Calculations on an atomically thin sheet of ZrPtS3Se with HSE03 (remark: doubtful) yield an electron affinity (EA) of 5.08 eV.
Calculations on an atomically thin sheet of AlN (aluminum nitride) (uniaxial ε = -0.8% along the shortest lattice translation) with PBE yield an electron affinity (EA) of 2.40 eV.
Calculations on a sheet of Hf2S2SeTe (+2.4% biaxial strain in its plane) with PBEsol yield an electron affinity (EA) of 4.83 eV.
Calculations on an atomically thin sheet of WSSe (under an in-plane biaxial strain of +0.8%) with PBE (remark: doubtful) yield an electron affinity (EA) of 3.49 eV.
Calculations on an atomically thin sheet of BN (boron nitride) with r2SCAN yield an electron affinity (EA) of 0.79 eV.
With RPBE, we obtain for a sheet of Hf3S5Se (+1.5% biaxial strain in its plane) an electron affinity (EA) of 4.89 eV.
With PBE, we obtain for an atomically thin sheet of BiSbSeTe2 (under an in-plane biaxial strain of -3%) (remark: doubtful) an electron affinity (EA) of 4.07 eV.
Calculations on a sheet of Pb2SSe with PBE (remark: doubtful) yield an electron affinity (EA) of 2.98 eV.
Calculations on an atomically thin sheet of GeBi2SeTe3 with RPBE (remark: doubtful) yield an electron affinity (EA) of 4.06 eV.
With vdW-DF-cx, we obtain for an atomically thin sheet of W3Se5Te (remark: doubtful) an electron affinity (EA) of 3.61 eV.
With PBE, we obtain for an atomically thin sheet of SnSe (tin selenide) (under an in-plane biaxial strain of -1%) (remark: doubtful: the k-points may have missed a band edge, or a crossing of bands) an electron affinity (EA) of 3.28 eV.
With HSE06, we obtain for a sheet of Hf4S3Te3Se2 (+2% biaxial strain in its plane) an electron affinity (EA) of 4.75 eV.
Calculations on an atomically thin sheet of SnS (tin monosulfide) with HSE06@PBE yield an electron affinity (EA) of 2.88 eV.
With PBEsol, we obtain for an atomically thin sheet of ordered W0.5Mo0.5S2 an electron affinity (EA) of 5.66 eV.
Calculations on a sheet of InSbSeTe2 (-1% biaxial strain in its plane) with LAK (remark: doubtful) yield an electron affinity (EA) of 4.71 eV.
With HSE06@PBE, we obtain for an atomically thin sheet of ZrSnS4 (under an in-plane biaxial strain of -1%) an electron affinity (EA) of 6.05 eV.
Calculations on an atomically thin sheet of SnPtSe4 (in-plane uniaxial ε = +2.4%, ⊥ shortest lattice translation, other dimensions kept constant) with LDA yield an electron affinity (EA) of 4.85 eV.
With r2SCAN, we obtain for an atomically thin sheet of ordered ZrS1.25Se0.75 an electron affinity (EA) of 5.25 eV.
With PBEsol, we obtain for a sheet of ZrSnN2Cl2 (+2% biaxial strain in its plane) an electron affinity (EA) of 5.74 eV.
Calculations on an atomically thin sheet of WTe2 (tungsten ditelluride) with PBEsol yield an electron affinity (EA) of 2.96 eV.
With rev-vdW-DF2, we obtain for an atomically thin sheet of Hf2TiS3Se3 (under an in-plane biaxial strain of +2%) an electron affinity (EA) of 5.47 eV.
With HSE06, we obtain for an atomically thin sheet of GeSb2S4 (remark: doubtful) an electron affinity (EA) of 5.52 eV.
Calculations on a sheet of Sb2SeTe2 (+4.8% biaxial strain in its plane) with HSE06 yield an electron affinity (EA) of 5.11 eV.
Calculations on an atomically thin sheet of HfZrN2I2 with PBE (remark: doubtful) yield an electron affinity (EA) of 4.08 eV.